| Formula | Case | Method | Remark | Harmonic wavenumber (intensity-weighted mean) [cm-1] |
|---|---|---|---|---|
| OH-terminated α-cristobalite SiO2(101) with 4.9 single Si-OH groups per nm² | band of the Si-O stretch of OH bonded to Si (mixed with the bend of OH bonded to Si; motion of the slab's own bonds; the lower in wavenumber of 2 such; 2 modes per cell) at the reacting site after the step O-HfBr3* + H2O → O-HfBr2(OH)* + HBr (earlier: HfBr4 binds at O-H and loses Br as HBr), in-plane cell area of 1.6 nm² | rev-vdW-DF2 | such values missed their lab check in r2SCAN+rVV10; the product may have lower forms | 875 |